Relaxed structures from a DFT study of an extra N atom in amorphous W36Si14N50

They can include metastable forms, forms that only their symmetry keeps from distorting, and reference structures, such as a clean host or a free molecule. Many lattices were held, and may come from another functional. Learned potentials proposed many of the starting structures, and made any amorphous part.

A cell of the glass with one added N atom (57 N, 16 Si and 40 W atoms), relaxed in r2SCAN:
113
Lattice="11.1894 -0.1952 -0.0939 -0.1987 10.7981 0.0193 -0.0931 0.0174 11.0922" pbc="T T T"
W 8.992 2.685 0.045
N 2.635 7.914 0.048
N 5.176 2.016 0.057
Si 2.66 9.644 0.406
W 10.588 5.145 0.673
W 8.899 7.483 0.659
N 6.377 4.627 0.865
W 1.553 3.765 0.996
N 4.269 10.059 0.954
N 3.129 5.126 1.07
N 9.667 9.206 1.183
Si 6.018 3.005 1.273
N 10.742 3.124 1.306
Si 4.329 6.382 1.409
N 1.36 9.966 1.421
Si 8.677 10.602 1.389
N 7.505 2.192 1.623
W 1.767 6.579 1.934
N 10.638 6.812 1.858
N 7.46 6.965 2.011
W 0.103 8.908 2.176
N 7.211 10.03 2.212
W 5.319 10.177 2.532
W 9.184 2.911 2.603
N 9.443 0.76 2.736
N 5.31 3.555 2.815
N 1.939 3.118 2.911
W 6.44 5.448 2.877
W 3.519 4.496 3.048
W 9.086 6.086 3.03
W 0.253 4.407 3.234
N 5.352 0.983 3.344
N 8.09 4.326 3.329
W 7.482 0.99 3.554
N 2.089 7.634 3.723
W 7.154 8.373 3.895
W 4.049 6.858 3.973
N 4.995 8.974 3.961
N -0.029 9.35 4.07
N 6.015 6.733 4.329
N 10.737 5.709 4.392
N 10.165 3.053 4.529
W 5.441 2.59 4.636
W 9.342 10.298 4.561
Si 1.443 8.813 4.81
W 2.211 3.315 4.928
W 1.636 5.914 4.943
N 7.297 10.129 4.889
W 9.883 7.485 5.04
Si 10.709 1.499 5.151
N 2.685 9.93 5.203
N 1.207 1.527 5.291
W 8.155 3.158 5.272
N 6.509 4.228 5.257
N 3.768 1.825 5.383
W 7.512 6.112 5.519
Si 4.325 9.386 5.526
Si 2.597 0.661 5.803
Si 3.836 4.967 5.756
N 0.987 7.789 6.13
N 4.154 7.77 6.099
W 10.104 4.813 6.167
N 9.864 9.268 6.221
W 7.075 0.856 6.267
N 0.865 4.268 6.293
W 7.892 8.727 6.47
N 5.106 10.351 6.682
N 8.567 1.992 6.926
Si 5.446 6.951 7.009
W 9.856 0.306 7.219
W 3.814 2.765 7.238
W 5.84 4.401 7.19
W 0.942 2.359 7.343
N 8.069 5.061 7.299
N 5.848 2.165 7.374
N 2.509 0.906 7.52
N 10.749 6.202 7.598
W 2.589 7.438 7.562
W 10.682 8.22 7.68
N 6.263 8.221 7.996
N 7.819 10.473 8.002
N 8.801 7.743 8.172
Si 5.161 9.629 8.239
W 3.612 5.291 8.341
W 0.694 4.894 8.352
W 9.531 2.869 8.47
N 2.353 3.6 8.5
N 3.833 8.659 8.744
W 1.162 10.434 8.712
W 9.214 5.683 8.761
N 1.203 8.38 8.817
N 10.396 10.034 8.861
Si 7.476 7.864 9.231
W 5.839 2.647 9.285
N 7.659 2.598 9.377
N 5.467 4.631 9.352
N 5.875 -0.035 9.529
W 2.318 1.864 9.577
Si 7.49 10.492 9.745
W 10.694 1.096 9.806
Si 3.766 7.397 9.937
N 7.61 6.38 10.091
N 3.019 0.013 10.157
N 9.302 4.279 10.156
W 0.953 6.897 10.287
N 0.806 4.9 10.409
N 10.222 6.886 10.39
N 7.596 8.947 10.485
Si 6.155 5.614 10.601
Si 4.667 0.402 10.715
N 8.76 0.595 10.848
N 1.055 2.249 10.922
N 5.021 6.89 11.023

A cell of the glass with one added N atom (57 N, 16 Si and 40 W atoms), relaxed in r2SCAN:
113
Lattice="10.8911 -0.09 -0.0372 -0.0895 11.0864 0.0678 -0.0329 0.0696 11.2169" pbc="T T T"
Si 3.98 3.664 0.109
W 0.952 4.441 0.232
N 1.369 1.123 0.367
W 8.308 6.327 0.603
Si 5.648 0.105 0.811
W 10.854 2.182 0.843
N 10.688 5.84 0.777
W 6 7.973 0.895
N 4.6 6.374 0.993
N 3.971 0.057 1.104
N 2.595 4.219 1.122
N 8.772 2.762 1.161
W 0.297 8.017 1.23
N 6.498 9.833 1.334
N 5.159 3.747 1.392
N 2.107 7.706 1.45
N 6.316 1.404 1.606
Si 9.588 4.467 1.567
W 8.495 9.547 1.708
W 6.158 5.479 1.833
N 9.313 7.681 1.924
N 0.089 9.985 2.017
Si 7.851 1.723 2.247
N 8.653 0.261 2.618
W 3.8 7.492 2.632
W 1.723 3.126 2.7
N 0.353 1.752 2.818
N 3.327 2.123 2.807
N 5.939 7.283 2.803
W 5.233 2.568 2.88
W 3.702 0.102 3.024
N 3.736 9.205 3.239
Si 0.425 0.039 3.265
W 7.889 7.029 3.268
N 7.267 2.599 3.586
Si 10.28 4.86 3.683
N 1.11 4.612 3.812
N 7.906 8.879 3.839
N 6.906 5.279 3.949
N 1.93 10.969 3.998
N 3.952 6.202 4.079
N 9.777 6.432 4.304
N 4.784 3.721 4.517
W 8.119 10.607 4.537
N 10.176 10.458 4.569
Si 7.748 3.801 4.695
Si 5.309 5.333 4.731
Si 5.493 10.993 4.654
W 9.803 8.369 4.801
N 9.419 4.046 4.907
N 0.936 8.323 4.868
W 2.43 6.932 5.109
N 2.361 2.477 5.349
W 2.476 9.6 5.363
N 5.213 1.346 5.605
Si 4.078 2.712 5.696
W 1.416 4.299 5.822
N 3.83 8.105 5.924
N 7.995 0.65 6.15
N 5.919 9.831 6.067
N 7.062 3.474 6.25
W 10.174 5.593 6.26
N 5.626 5.936 6.336
Si 6.72 1.836 6.467
N 2.832 5.437 6.49
W 9.762 10.701 6.581
N 1.008 10.508 6.665
W 1.41 1.69 6.943
W 5.684 7.993 6.885
W 0.523 8.426 6.927
Si 8.43 7.956 7.001
W 4.425 10.811 7.203
N 4.21 3.341 7.327
W 7.295 5.276 7.387
N 10.386 1.313 7.615
N 9.186 4.388 7.612
W 7.303 10.234 7.655
N 3.043 1.034 7.833
N 6.076 1.016 7.855
W 4.374 5.294 7.881
W 3.194 7.998 7.875
W 1.549 5.687 8.129
W -0.05 3.479 8.224
N 0.027 7.057 8.233
W 2.144 10.226 8.341
W 2.834 2.986 8.637
W 9.37 5.966 8.916
W 9.851 8.8 9.089
N 8.157 0.393 9.239
Si 9.896 0.746 9.255
W 5.028 9.35 9.336
Si 6.641 1.276 9.428
W 7.014 7.575 9.412
N 1.365 4.153 9.594
N 2.527 6.938 9.574
W 6.565 4.905 9.662
N 4.514 4.682 9.949
N 9.916 2.387 9.982
N 6.94 2.804 10.035
W 4.49 6.741 10.193
N 8.857 7.431 10.157
N 5.745 0.097 10.315
N 2.283 10.584 10.274
N 3.58 2.277 10.446
N 8.549 4.799 10.439
Si 8.483 3.09 10.645
N 0.343 8.533 10.555
W 2.422 8.58 10.641
W 7.427 9.964 10.601
Si 2.942 0.851 11.127
N 4.32 8.713 11.123
N 9.277 10.001 11.149
W 0.287 10.546 11.226

A cell of the glass with one added N atom (57 N, 16 Si and 40 W atoms), relaxed in r2SCAN:
113
Lattice="11.0828 0.0322 0.0077 0.0315 11.0505 0.2128 0.0073 0.2096 10.8461" pbc="T T T"
N 4.551 7.979 0.179
Si 1.695 0.33 0.409
N 4.127 4.074 0.4
N 9.262 6.504 0.404
Si 4.655 0.411 0.54
Si 1.614 5.981 0.513
N 3.23 10.539 0.8
N 9.942 1.857 0.873
W 8.496 3.369 0.947
W 3.969 6.113 0.931
Si 7.634 6.553 0.893
Si 7.3 9.562 0.855
N 7.142 1.758 0.972
N 1.903 1.98 1
N 5.732 10.202 1.244
W 5.9 3.386 1.435
N 8.687 10.405 1.404
N 10.142 4.422 1.523
N 10.478 8.289 1.641
N 0.503 10.719 1.711
N 4.653 1.626 1.808
W 0.489 3.091 1.805
N 7.436 8.072 1.807
N 7.457 5.064 1.861
W 4.236 9.01 1.946
W 3.089 3.232 1.968
N 2.823 7.497 2.001
W 10.592 6.288 2.25
W 8.272 1.083 2.472
W 1.197 8.7 2.546
Si 4.837 4.976 2.978
W 9.284 9.003 2.962
Si 0.167 0.288 3.114
Si 5.58 0.988 3.203
N 6.63 2.378 3.348
Si 8.282 5.708 3.29
N 0.314 1.974 3.394
W 2.314 5.986 3.355
N 6.934 10.848 3.508
N 9.677 10.836 3.717
N 3.111 2.654 3.829
N 4.683 8.57 3.794
N 0.519 5.323 3.916
W 6.921 8.759 3.894
N 1.313 10.249 4.06
N 4.497 0.225 4.35
N 7.17 6.674 4.289
N 1.893 7.924 4.347
W 1.326 3.354 4.392
N 8.486 4.461 4.469
W 4.987 6.71 4.535
W 3.053 9.514 4.72
W 8.13 2.556 4.757
N 3.229 5.6 5.069
W 0.072 8.855 5.2
W 10.229 5.222 5.332
W 8.306 10.611 5.343
W 3.525 1.749 5.436
W 8.804 7.7 5.462
N 9.375 1.398 5.728
N 6.886 1.017 5.792
N 10.615 7.114 5.945
N 6.448 9.498 5.933
W 7.133 5.233 5.976
Si 5.569 10.978 5.982
W 5.974 2.975 6.24
Si 1.287 1.688 6.333
N 0.725 4.329 6.338
N 5.753 6.672 6.423
N 3.496 9.024 6.459
N 4.032 3.282 6.681
W 10.292 2.856 6.836
W 4.164 5.362 6.76
W 10.628 11.045 6.931
N 4.433 0.429 6.974
N 0.84 9.578 7.018
Si 6.406 8.171 7.079
W 2.549 10.801 7.358
N 8.652 10.608 7.496
W 8.095 1.526 7.561
N 8.095 8.014 7.584
W 9.348 6.137 7.738
N 7.583 5.315 7.93
N 6.264 2.485 8.005
N 3.178 6.561 7.996
Si 3.611 8.197 7.97
W 4.071 1.883 8.331
W 1.082 4.106 8.296
N 5.302 8.39 8.358
N 10.04 4.313 8.476
N 5.033 4.925 8.698
Si 8.459 9.364 8.744
W 0.995 1.397 8.884
N 2.589 2.964 8.925
N 10.543 6.943 8.974
N 2.745 9.298 8.985
W 0.763 9.927 9.176
Si 6.564 5.26 9.322
W 3.322 4.937 9.444
N 8.525 0.979 9.581
W 9.775 2.623 9.581
N 9.889 9.48 9.711
N 5.045 1.346 9.908
W 6.943 2.133 9.858
Si 5.899 8.203 9.916
N 7.212 9.343 10.008
N 1.264 4.942 10.153
W 10.371 5.287 10.34
N 6.585 6.667 10.347
N 6.928 4.046 10.481
W 10.946 7.941 10.686
W 2.524 8.664 10.888
W 10.204 11.231 10.886
